formula  space group  experiment  method  remark  E_form [eV atom⁻¹]
Sb2S2Te  R3m  -  vdW-DF2  -  -0.27
Sc6Si2TeSe3  C2  -  PET-MAD-S 1.6 (machine-learned potential)  -  -1.45
Zr3TiAg4In4  P-43m  -  r2SCAN  -  -0.09
Pb5SeTe4  C2/m  -  optB88-vdW  doubtful: it includes the strain energy of another functional's geometry  -0.46
ZnHfO3  R3c  -  MACE-MPA-0+D3(BJ) (machine-learned potential)  -  -2.84
Y2MnRe3Al4C2  Fmmm  -  r2SCAN  -  -0.34
Li2ZnGeS4  I-42m  -  rev-vdW-DF2  -  -0.98
CaAuGaAl2  I4mm  -  SCAN+rVV10  -  -0.74
BeZn3Te4  P-4m2  -  MACE-MPA-0+D3(BJ) (machine-learned potential)  -  -0.35
KNa2LaI6  R3  -  WC  -  -1.68
GaAlO3  R32  -  optB88-vdW  doubtful: it includes the strain energy of another functional's geometry  -2.72
Ag2CdSnSe4  I-42m  Ag2CdSnSe4 (orthorhombic, Cmc21): formation enthalpy -300.8 kJ/mol (298 K, EMF)  optB86b-vdW  -  -0.27